First-principles data

compound; case; theory; remark; thermochemical reaction threshold ΔE(0 K) [eV]
gas-phase dissociative ionization e⁻ + InMe2(iPr-amd) → InMe2⁺ + iPr-amd + 2 e⁻; iPr-amd: N,N'-diisopropylacetamidinato; B2GP-PLYP-D3(BJ)//ωB97X-D3(BJ); not checked against measurements; 9.71
gas-phase ion-pair formation e⁻ + SiF3(hmds) → SiF2(hmds)⁺ (rearranged) + F⁻ + e⁻; hmds: bis(trimethylsilyl)amido; PBE0-D3(BJ)//ωB97X-D3(BJ); not checked against measurements; 8.98
gas-phase dissociative electron attachment e⁻ + Nb(tBu)F4 → Nb(tBu)F3⁻ + F; -; B2GP-PLYP-D3(BJ)//ωB97X-D3(BJ); "not checked against measurements; a ground state's spin is unsure"; 4.48
gas-phase dissociative electron attachment e⁻ + NbF4(NEtMe) → NbF3(NEtMe)⁻ + F; -; ωB97M-V//ωB97X-D3(BJ); not checked against measurements; 4.31
gas-phase dissociative electron attachment e⁻ + PtCp(OH) → Pt(OH)⁻ + Cp; -; CCSD(T)//ωB97X-D3(BJ); not checked against measurements; 1.65
gas-phase dissociative electron attachment e⁻ + Co(CO)2(NO)(NCMe) → Co(CO)(NO)(NCMe)⁻ (rearranged) + CO; NCMe: acetonitrile; r²SCAN-D4//ωB97X-D3(BJ); "not checked against measurements; the double hybrid and the other functionals disagree"; 0.42
gas-phase ion-pair formation e⁻ + TeH(NMe2) → TeH⁻ + NMe2⁺ (rearranged) + e⁻; -; ωB97M-V//ωB97X-D3(BJ); not checked against measurements; 5.40
gas-phase dissociative electron attachment e⁻ + Te(NH2)(NHtBu) → Te(NHtBu) + NH2⁻; -; CCSD(T)//ωB97X-D3(BJ); not checked against measurements; 1.55
EI channel yielding rearranged C5HF6O2⁺ and neutral CuF from gas-phase CuF(C5HF6O2), with 2 electrons outgoing; hfac: hexafluoroacetylacetonato; PBE0-D3(BJ)//ωB97X-D3(BJ); not checked against measurements; 13.44
gas-phase ion-pair formation e⁻ + Hnacnac → CH3NHC(CH2)CHC(CH3)NCH3⁺ (rearranged) + H⁻ + e⁻; parent molecule: N,N'-dimethyl-2,4-pentanediimine (enamine); CCSD(T)//ωB97X-D3(BJ); not checked against measurements; 9.68
gas-phase dissociative ionization e⁻ + V(SiMe3)Cl3 → VCl3 + SiMe3⁺ + 2 e⁻; -; r²SCAN-D4//ωB97X-D3(BJ); not checked against measurements; 8.04
gas-phase dissociative ionization e⁻ + SeH(OSiMe3) → Se(OSiMe3)⁺ + H + 2 e⁻; -; CCSD(T)//ωB97X-D3(BJ); not checked against measurements; 11.08